DFT results

At the HISS level, an O vacancy near the interface of amorphous Al2O3 on monolayer WSe2 (1.7 Å into the amorphous Al2O3 from interface 1, at a site bonded to 3 Al) (remark: one site in one model; shallow levels aren't counted; a lower structure may be missing) shows a stable charge with the Fermi level at the VBM of monolayer WSe2 of 2 e and a stable charge with the Fermi level at the CBM of monolayer WSe2 of 0.00 e.